At the DFT-PBEsol level, a Br substitutional on C (BrC) in zinc-blende silicon carbide (net charge +1 e) (remark: from a small supercell, whose images affect the defect strongly) shows a Br self-force constant (same in all directions) of 12.6 eV/Å².